Computed values

Formula, Symmetry, Case, Functional, Remark, Smallest-magnitude principal component of A(²⁷Al) [MHz], Intermediate-magnitude principal value of the ²⁷Al hyperfine tensor [MHz], Largest-magnitude principal component of A(²⁷Al) [MHz]
wurtzite AlN, P63mc, "Y on Al's site next to a vacancy of Al, charge 0, spin 3/2, about Cs symmetry, nucleus: Al with 4 N at 1.87 to 1.88 Å, 1.88 Å from the atom with the most spin, mean of 2 alike", HSE06, the isotropic part lacks core polarization, -8.69, -9.77, -9.95
α-aluminum(III) oxide, -, "(Ca(Al)–La(Al)) defect complex, charge 0, spin 1/2, about C1 symmetry, nucleus: Al with 6 O at 1.86 to 1.99 Å, 1.86 Å from the atom with the most spin", HSE06, the isotropic part lacks core polarization, -10.3, -12.0, -12.8